GGA-PBEsol predicts that Al1 Nb2 Sb3 (space group P-4m2) has a density of states within about 0.4 eV of the Fermi level of 0.285 states/eV per atom.
GGA-PBEsol predicts that CGe3 (space group Pmmn) has a density of states within about 0.4 eV of the Fermi level of 0.082 states/eV per atom.
HSE gives Ru substituting for Ir in Zr5Ir3 (space group P63/mcm) (1 in 12) a density of states within about 0.4 eV of the Fermi level of 0.708 states/eV per atom.
r²SCAN gives PdZnIn4 (space group P4/mmm) a density of states within about 0.4 eV of the Fermi level of 0.315 states/eV per atom.